Simulation summary

Within r2SCAN, the neutral V$_\text{O}$ defect in CaZnSi$_3$O$_8$ in P$\bar{1}$, No. 2 (site 2i at 0.27 0.84 0.35, O-rich) is found to have an energy of formation with atoms fixed at their unrelaxed positions of 5.87 eV and a Δμ$_{tot}$ of 0.0 μB.